Computed values

We ran PET-OMAD-S (machine-learned potential) on Ti6GaSn (Pmm2) and found that its lowest optical phonon at the zone centre (negative if imaginary) is 87.77 cm⁻¹. We ran SevenNet-0 (machine-learned potential) on TiNiCuAl (P-3m1) and found that its lowest optical phonon at the zone centre (negative if imaginary) is 70.40 cm⁻¹. When MoW2Al6 (C222) is calculated with EAM (force field), the lowest optical phonon at the zone centre (negative if imaginary) is -106.3 cm⁻¹. When Pb2Te3 (C2/c) is calculated with GFN1-xTB (tight binding) (remark: doubtful: it relaxed to a cell whose proportions differ from the given one's by over 8%), the lowest optical phonon at the zone centre (negative if imaginary) is 17.66 cm⁻¹. We ran PBEsol on Mg14Si5O24 (Pbam) and found that its lowest optical phonon at the zone centre (negative if imaginary) is 110.7 cm⁻¹. We ran PET-OMat-S (machine-learned potential) on LaCrB4 (Cmmm) and found that its lowest optical phonon at the zone centre (negative if imaginary) is 158.4 cm⁻¹. We ran SevenNet-0 (machine-learned potential) on HgBe4S5 (I-4) and found that its lowest optical phonon at the zone centre (negative if imaginary) is 77.45 cm⁻¹. We ran PBEsol on Na2MgTiS4 (I-42m) and found that its lowest optical phonon at the zone centre (negative if imaginary) is 80.96 cm⁻¹, its mean electronic relative permittivity is 5.880 and its long-wavelength refractive index (mean over directions) is 2.425. When CsTlPdSe2 (Imm2) is calculated with MACE-MPA-0 (machine-learned potential), the lowest optical phonon at the zone centre (negative if imaginary) is 16.69 cm⁻¹. When SrCaSb4O8 (Cm) is calculated with MACE-MPA-0+D3(BJ) (machine-learned potential), the lowest optical phonon at the zone centre (negative if imaginary) is 35.50 cm⁻¹. We ran MACE-MPA-0 (machine-learned potential) on Pb2HfZrO6 (P4/mmm) and found that its lowest optical phonon at the zone centre (negative if imaginary) is -119.3 cm⁻¹. We ran MACE-MPA-0 (machine-learned potential) on BiAlPAs (Pmm2) and found that its lowest optical phonon at the zone centre (negative if imaginary) is -32.20 cm⁻¹. When Fr2PdF5 (P4/mmm) is calculated with PET-MAD-S 1.6 (machine-learned potential), the lowest optical phonon at the zone centre (negative if imaginary) is 44.22 cm⁻¹. We ran SevenNet-0 (machine-learned potential) on FeIrPtGa (F-43m) and found that its lowest optical phonon at the zone centre (negative if imaginary) is 22.23 cm⁻¹. We ran MACE-MPA-0 (machine-learned potential) on Al6TeO12 (R-3) and found that its lowest optical phonon at the zone centre (negative if imaginary) is 220.2 cm⁻¹. We ran SevenNet-l3i5 (machine-learned potential) on Zr6FeZn5 (Immm) and found that its lowest optical phonon at the zone centre (negative if imaginary) is -46.55 cm⁻¹. We ran LDA on TiGaBr6 (R-3) and found that its lowest optical phonon at the zone centre (negative if imaginary) is 62.64 cm⁻¹. We ran PBEsol on Sr2Ni4Mg3Zn3 (P6/mmm) and found that its lowest optical phonon at the zone centre (negative if imaginary) is -38.66 cm⁻¹. We ran SevenNet-l3i5+D3(BJ) (machine-learned potential) on ordered K0.4Na0.6Br (C2/m) and found that its lowest optical phonon at the zone centre (negative if imaginary) is 34.29 cm⁻¹. We ran PET-MAD-S 1.6+D3(BJ) (machine-learned potential) on C20F18N4 (P-1) and found that its lowest optical phonon at the zone centre (negative if imaginary) is 32.87 cm⁻¹. When LaYBi2 (P4/mmm) is calculated with PET-OMat-S (machine-learned potential), the lowest optical phonon at the zone centre (negative if imaginary) is 43.44 cm⁻¹. We ran SevenNet-l3i5 (machine-learned potential) on TiCo5Al4 (P4/mmm) and found that its lowest optical phonon at the zone centre (negative if imaginary) is 83.70 cm⁻¹. When Li2MoSe4 (Fd-3m) is calculated with PET-OMAD-S (machine-learned potential), the lowest optical phonon at the zone centre (negative if imaginary) is 35.47 cm⁻¹. When VNi3Si2 (P-6m2) is calculated with PET-OMat-S (machine-learned potential), the lowest optical phonon at the zone centre (negative if imaginary) is -143.7 cm⁻¹.